First-principles data

compound	theory	remark	reaction energy E_rxn, non-interacting separate adsorbates [eV]
the reaction SiBr* → Br* + Si* on Si-terminated ZrSi2(021) (axes c < a < b)	optB88-vdW//rev-vdW-DF2	not checked against measurements	-0.50